DFT results

Calculations on triclinic V₂O₅ (vanadium(V) oxide) in P1̄, #2 with r²SCAN+D3(BJ) yield an electron band mass of 2.19 m_0.

With DFT (PBEsol), we obtain for TiSSe in I212121 (+2% uniaxial strain along [010], other dimensions held) an electron band mass of 1.32 m_0.

Calculations on cinnabar (mercury sulfide) in P3₂21, #154 (+1.5% shear, axes [11̄00] and [112̄0]) with MS0 yield an electron band mass of 0.72 m_0. As measured, unstrained HgS (zinc blende, F-43m) has an electron mass of 0.05 m_e.

Calculations on PbCd2ZnSe4 in P1 with r2SCAN meta-GGA yield an electron band mass of 0.41 m_0.

With HISS+SOC, we obtain for rhombohedral CAtN in R3m, #160 (remark: doubtful) an electron band mass of 0.97 m_0.

Calculations on cubic ordered Cs₃Ta₀.₅Nb₀.₅Te₄ in P4̄3m, #215 with r2SCAN meta-GGA yield an electron band mass of 0.92 m_0.

Calculations on hexagonal CdS (cadmium sulphide) in P6₃mc, #186 with r2SCAN meta-GGA yield an electron band mass of 0.14 m_0. Experimentally, CdS (phase not stated) has an electron mass of 0.2 m_e (isotropic).

With WC, we obtain for rhombohedral ordered Hf₀.₇₅Ti₀.₂₅O₂ in R3̄m, #166 an electron band mass of 2.30 m_0.

Calculations on LiAuAl2Se4 in I-42m with DFT-LDA yield an electron band mass of 0.17 m_0.

Calculations on trigonal Ca₂HgO₃ in P3̄m1, #164 with r2SCAN meta-GGA yield an electron band mass of 0.40 m_0.

Calculations on SnSbF5 in P1 with r²SCAN+rVV10 (remark: doubtful) yield an electron band mass of 1.35 m_0.

With DFT-LDA, we obtain for AgCdPS4 in I-4 an electron band mass of 0.28 m_0.

With r²SCAN-L, we obtain for rhombohedral SrAsH in R3m, #160 an electron band mass of 0.39 m_0.

With MGGAC, we obtain for monoclinic BiCrCl₆ in C2, #5 (in the unit cell of BiCrBr₆) (remark: doubtful) an electron band mass of 3.18 m_0.

With DFT (PBEsol), we obtain for tetragonal NaBiPb₂O₆ in P4mm, #99 an electron band mass of 0.29 m_0.

Calculations on Ge2TeS3 in C2 (+1% uniaxial strain along [010]) with TASK yield an electron band mass of 1.12 m_0.

Calculations on rhombohedral CaPO₃ in R3̄, #148 with HLE17 yield an electron band mass of 0.46 m_0.

Calculations on trigonal KGaBiH in P3m1, #156 with HSE06 hybrid DFT yield an electron band mass of 0.03 m_0.

Calculations on rhombohedral CsHgN₃O₆ in R3, #146 with DFT (PBEsol) yield an electron band mass of 0.37 m_0.

With mTASK, we obtain for trigonal Na₂PtC₆N₆ in P3̄1m, #162 (biaxially strained by +1.5% in the (0001) plane, cell otherwise fixed) (remark: doubtful) an electron band mass of 4.93 m_0.

Calculations on AgHgSI in Pmma (+2.4% biaxial strain in the (001) plane, other dimensions held) with LMBJ yield an electron band mass of 0.38 m_0.

Calculations on monoclinic K₂HgCl₄ in C2/m, #12 with r2SCAN meta-GGA yield an electron band mass of 0.51 m_0.

With DFT (PBEsol), we obtain for MgAl2GeO6 in R-3 an electron band mass of 0.41 m_0.

With HLE17, we obtain for rhombohedral ordered Mg₀.₅Hg₀.₂₅Zn₀.₂₅S in R3m, #160 an electron band mass of 0.29 m_0.

Calculations on trigonal Ba₂CoZnO₂S₂ in P3m1, #156 ((0001)-plane biaxial strain: +1.2%) with r2SCAN meta-GGA yield an electron band mass of 2.53 m_0.

With HLE16, we obtain for monoclinic Mg₃WN₄ in C2/m, #12 an electron band mass of 1.64 m_0.

Calculations on C4H5N3O5 in P-1 (at 3 GPa) with r²SCAN+D3(BJ) (remark: doubtful) yield an electron band mass of 4.17 m_0.

With TASK, we obtain for orthorhombic C₂Cl₄N₃As in Cmcm, #63 an electron band mass of 1.71 m_0.

Calculations on rhombohedral Sn₃AsO₄F₃ in R3, #146 with DFT (PBEsol) yield an electron band mass of 0.95 m_0.

With HSE06 hybrid DFT, we obtain for chalcopyrite zinc germanium phosphide in I4̄2d, #122 ((110)-plane biaxial strain: -1.5%) an electron band mass of 0.36 m_0.

Calculations on triclinic C₆H₈O₄ in P1, #1 (1 GPa) with r2SCAN meta-GGA (remark: doubtful) yield an electron band mass of 2.39 m_0.

Calculations on triclinic C₁₀H₁₂N₄O₅S in P1, #1 with HISS (remark: doubtful) yield an electron band mass of 6.35 m_0.